Simulation summary

Formula & Symmetry & System & Theory & Remark & Result \\
\hline
zincblende indium monophosphide & - & ($\mathrm{P_{In}}$–$\mathrm{Se_{P}}$) defect complex, charge +1, C3v symmetry, local vibrational mode: the 5th highest of 5, in a phonon gap & DFT-r2SCAN & its lab check passed, but had no case like this & harmonic frequency 221 cm⁻¹ \\
beta-gallium sesquioxide & C2/m, monoclinic & ($\mathrm{In_{Ga}}$–$\mathrm{Mg_{Ga}}$) defect complex, charge 0, spin 1/2, on the Ga site with 6 O at a mean 2.00 Å and the Ga site with 6 O at a mean 2.00 Å, about C1 symmetry, nucleus: O with 2 Ga at 1.80 to 1.82 Å and 1 Mg at 1.97 Å, 2.87 Å from the atom with the most spin & DFT-HSE06 & - & a$_{iso}$(¹⁷O) -4.96 MHz; axial component of the ¹⁷O hyperfine tensor, (A∥ − A$_{iso}$)/2 -5.15 MHz; nuclear quadrupole coupling constant of ¹⁷O 5.47 MHz; η$_{EFG}$ 0.62; net unpaired spin inside the atomic Voronoi polyhedron 0.028 electrons; integrated s spin density inside the atomic PAW sphere 0.001 electrons \\
amorphous In-Zn mixed oxide with a molar In-to-Zn ratio of 2:1 & - & In atom (bonded to 5 O; 3.03 Å from the defect) at interstitial H (charge +1; as a hydroxyl; nearest metals In at 2.6 Å, In at 2.6 Å, In at 2.7 Å, Zn at 2.8 Å and Zn at 2.9 Å) & DFT-r2SCAN & not checked against measurements; a learned potential made the glass; without the cell's charged background, about 0.2 eV higher per unit of positive charge; with the core hole its sign may differ & initial-state indium 1s core-electron binding energy minus its mean value in the film without defects 0.31 eV; defect-induced initial-state shift in the In 1s binding energy of the same atom 0.03 eV \\
O adatom on the Rh(211) surface with an initial Cl areal density of 5.6 nm⁻² & - & slab area 1.07 × 10⁻¹⁴ cm² per cell & r²SCAN+rVV10//rev-vdW-DF2 & the same calculation in rev-vdW-DF2 missed its lab check on clean surfaces; the slab's lower magnetic state isn't used & formation energy relative to H$_{2}$O(g) and H$_{2}$(g) 0.94 eV; ΔΔE_ads vs. clean surface (positive = weaker binding) 0.83 eV \\
Re (rhenium) & P6$_{3}$/mmc, hexagonal & V solute & PBEsol on r²SCAN geometries & the same calculation in r2SCAN missed its lab check on differences between solutes & equilibrium vacancy-mechanism diffusion activation energy Q, measured from its lowest-energy site 4.93 eV \\
gas-phase dissociation SnCl3(NMe2) → SnCl3 + NMe2 & - & - & CCSD(T)//ωB97X-D3(BJ) & not checked against measurements & 0 K bond dissociation energy 2.65 eV \\
(001)-oriented silicon with a clean 2×1 surface & - & reaction AlCl3(g) → AlCl2* + Cl* (dissociative adsorption; the two halves go to the two atoms of one dimer) at whichever two nearby dimer atoms give the lowest path (bare Si and bare Si), simulation box cross-sectional area: 2.36 nm2 & RPBE//r²SCAN+rVV10 & not checked against measurements & energy change on reactant adsorption (adsorbed minus separated) -1.21 eV; ΔE from reactants at infinite separation to product -1.19 eV; ΔE$_{rxn}$ relative to the separated reactants, best site found -1.37 eV \\
O vacancy near the interface of orthorhombic Hf$_{0.5}$Zr$_{0.5}$O$_{2}$(100) on amorphous Al$_{2}$O$_{3}$ & - & 5.1 Å from interface 2 in a-Al$_{2}$O$_{3}$, coordinated by 3 Al & DFT-HSE06 & one site in one model; a lower structure may be missing; this method missed its lab check; includes rebonding & configuration coordinate displacement ΔQ for the +2/0 transition 11.7 amu^½ Å \\
wurtzite gallium mononitride & - & ($\mathrm{In_{Ga}}$–$\mathrm{V_{Ga}}$) defect complex, overall spin moment 3 μB when the defect charge is 0, 2 μB when it is -1 & DFT-r2SCAN & the spin is unsure; from an extrapolated curve; such barriers missed their lab check, and real ones can be far lower & height of the crossing point above the initial-state minimum in the configuration coordinate diagram, electron capture at q = 0 0.86 eV; ΔE$_{b}$ for hole capture, q = -1 (classical, from potential energy curves along the configuration coordinate) 0.20 eV \\
second transition state in the aqueous cleavage of the Si-H bond of SiH2(NH2)-H (a cluster model of hydrogen-rich nitride or polysilazane) by OH⁻ & - & 3 further explicit waters, etchant at 1 mol/L, associative path; at this point: H transfer & B3LYP-D4/C-PCM & - & Si–H(leaving group) distance 1.512 Å; imaginary frequency (absolute value) 855 cm⁻¹ \\
amorphous In-Ga mixed oxide with a molar In-to-Ga ratio of 1:2 & - & Ga atom (bonded to 6 O; 3.77 Å from the defect) at an O vacancy holding one H (charge +1; as H on metal; the missing O was bonded to 1 In and 2 Ga; nearest metals Ga at 1.8 Å, Ga at 1.9 Å, In at 2.1 Å, Ga at 3.0 Å and Ga at 3.3 Å) & LAK on r²SCAN geometries & such values missed their lab check; a learned potential made the glass & ⁷¹Ga NMR quadrupolar coupling parameter C_Q 5.7 MHz \\
clean β-Si$_{3}$N$_{4}$(10$\bar{1}$0) surface & - & C atom (bonded to 3 H and N; one of 2 alike) of intact adsorbed HNMe2, adsorption density 0.76 nm⁻² & HSE06 ΔSCF on r²SCAN+rVV10 geometries & not checked against measurements; a bond of the surface opens & core-level C 1s binding-energy shift relative to C bonded to 3 H and N in gaseous HNMe2 1.37 eV \\